rVV10 gives the bismuth yttrium selenide BiY$_{3}$Se$_{6}$ [No. 6] a formation energy per atom of -1.47 eV per atom.

MACE-MPA-0 (machine-learned potential) gives intermetallic Pt$_{2}$Cu$_{3}$Ni$_{3}$ [No. 69] a formation energy per atom of -0.06 eV per atom.

vdW-DF3-opt2 gives intermetallic MgSc$_{2}$Zr [No. 123] a formation energy per atom of -0.05 eV per atom.

r2SCAN+SOC gives Ta3NbAu6 [Amm2] (remark: doubtful: it includes the strain energy of another functional's geometry) a formation energy per atom of -0.12 eV per atom.

LDA predicts that ZnCP$_{2}$ [No. 12] (remark: doubtful: it includes the strain energy of another functional's geometry) has a formation energy per atom of 0.60 eV per atom.

GGA-PBEsol predicts that the magnesium hafnium indium carbide MgHf$_{4}$InC$_{2}$ [No. 187] has a formation energy per atom of -0.64 eV per atom.

SevenNet-0 (machine-learned potential) predicts that intermetallic MgZrPdAg [No. 216] has a formation energy per atom of -0.39 eV per atom.

r2SCAN+rVV10+SOC predicts that SrPb4Se5 [Immm] has a formation energy per atom of -0.93 eV per atom.

LDA gives the zinc hafnium oxide Zn$_{2}$HfO$_{4}$ [No. 74] (remark: doubtful: it includes the strain energy of another functional's geometry) a formation energy per atom of -2.52 eV per atom.

LDA gives CdIn$_{2}$GeO$_{6}$ [No. 148] a formation energy per atom of -1.74 eV per atom.

HSE gives the tungsten vanadium carbide W$_{3}$V$_{2}$C$_{5}$ [No. 187] a formation energy per atom of -0.18 eV per atom.

r²SCAN predicts that the zirconium molybdenum nitride Zr$_{5}$MoN$_{6}$ [No. 164] has a formation energy per atom of -1.64 eV per atom.

PET-OMAD-S (machine-learned potential) gives Ba3S2Te [P-3m1] a formation energy per atom of -1.97 eV per atom.

PET-OMat-S+D3(BJ) (machine-learned potential) predicts that the cesium silver calcium telluride CsAgCaTe$_{2}$ [No. 119] has a formation energy per atom of -1.00 eV per atom.

r²SCAN predicts that ZnCd$_{5}$S$_{2}$Te$_{4}$ [No. 156] has a formation energy per atom of -0.62 eV per atom.

r²SCAN predicts that Sc$_{6}$In$_{3}$PN$_{2}$ [No. 12] has a formation energy per atom of -1.23 eV per atom.

MACE-MPA-0 (machine-learned potential) predicts that Tl$_{4}$SbAsBi$_{2}$ [No. 82] has a formation energy per atom of 0.17 eV per atom.

GGA-PBEsol gives the lead tin mercury telluride PbSn$_{2}$HgTe$_{4}$ [No. 10] a formation energy per atom of -0.24 eV per atom.

HSE gives BaSrSbCl [No. 160] a formation energy per atom of -1.73 eV per atom.

GGA-PBEsol predicts that intermetallic Mg$_{2}$ZrIn [No. 123] has a formation energy per atom of -0.05 eV per atom.

HSE gives Be2SnPbPAs3 [P1] a formation energy per atom of -0.18 eV per atom.

PET-OMat-S (machine-learned potential) gives intermetallic Mo$_{2}$Ag$_{2}$Cu [No. 107] a formation energy per atom of 0.39 eV per atom.

BLYP predicts that the yttrium aluminum antimonide Y$_{3}$AlSb$_{4}$ [No. 160] has a formation energy per atom of -0.69 eV per atom.

r²SCAN gives the scandium hafnium ruthenium silicide Sc$_{2}$HfRu$_{3}$Si$_{3}$ [No. 38] a formation energy per atom of -0.99 eV per atom.

r²SCAN gives the calcium magnesium fluoride CaMgF$_{4}$ [No. 88] a formation energy per atom of -3.98 eV per atom.

r²SCAN gives Sc2N [R-3m] a formation energy per atom of -1.44 eV per atom.

MS-B86bl gives the lutetium silver gallium sulfide LuAg$_{2}$GaS$_{4}$ [No. 82] a formation energy per atom of -0.76 eV per atom.

PET-OMat-S (machine-learned potential) predicts that LiAg$_{2}$NbSeS$_{3}$ [No. 8] has a formation energy per atom of -0.71 eV per atom.

r²SCAN gives intermetallic HfZrAl$_{4}$ [No. 216] a formation energy per atom of -0.56 eV per atom.

LDA predicts that Zn$_{3}$CdSSe$_{2}$Te [No. 8] (remark: doubtful: it includes the strain energy of another functional's geometry) has a formation energy per atom of -0.57 eV per atom.

LDA predicts that the zinc gallium tin arsenide ZnGa$_{2}$SnAs$_{4}$ [No. 121] has a formation energy per atom of -0.23 eV per atom.

PET-OMAD-S (machine-learned potential) predicts that SiGe$_{3}$ [No. 122] has a formation energy per atom of 0.01 eV per atom.